formula  symmetry  system  theory  remark  result
TlGaSSe  C2/m  -1.5% uniaxial strain along [100]  rVV10  without LO-TO splitting  highest zone-center phonon frequency 290 cm-1
BaSrZn3O5  Amm2, no. 38  -  PBEsol  -  density of states within about 0.2 eV of the Fermi level 0.095 states/eV per atom